When S substituting for Se in PdTeSe in P3m1 (1 in 9) is calculated with PBE, the density of states within about 0.4 eV of the Fermi level is 0.441 states/eV per atom.